Computed values

Crystal & Space group & System & Functional & Surface energy [J/m²] \\
\hline
Pd$_{5}$InP & P4/mmm & (100) facet, terminated by half a layer of Pd$_{2}$In over Pd$_{3}$P & DFT-r2SCAN & 1.50 \\
Ho$_{2}$SbO$_{2}$ & I4/mmm & (001) facet, terminated by half a layer of Sb over Ho & DFT-r2SCAN & 1.12 \\
EuSi$_{6}$ & Cmcm & (110) facet, terminated by 2 Si over 2 Si and Eu & DFT-r2SCAN & 0.78 \\
TlTmS$_{2}$ & R$\bar{3}$m & (10$\bar{1}$10) facet, terminated by S over TlTm & r2SCAN+rVV10 & 0.56 \\
CuTe$_{2}$I & P2$_{1}$/c & (001) facet, terminated by I over 2 Te & r2SCAN+rVV10 & 0.18 \\
MgMnGe$_{2}$O$_{6}$ & C2/c & (001) facet, terminated by 2 O over O & r2SCAN+U & 1.30 \\
Sr2Ag2Sn & C2/c & (31-1) surface, ending in Ag over Ag and Sr & DFT-r2SCAN & 0.65 \\
GdAuSn & P63mc & (10-10) surface, ending in AuSn over 2 Gd & DFT-r2SCAN & 1.33 \\
HfCuGe & Pnma & (210) facet, terminated by Ge over Hf & DFT-r2SCAN & 1.56 \\
Sb$_{2}$Se$_{2}$S & R$\bar{3}$m & (0001) facet, terminated by Se over Sb & r2SCAN+rVV10 & 0.16 \\
B19 MoIr & - & (100) facet, terminated by MoIr over MoIr & DFT-r2SCAN & 2.68 \\
BaCdSbF & P4/nmm & (101) facet, terminated by Sb over CdF & r2SCAN+rVV10 & 0.68 \\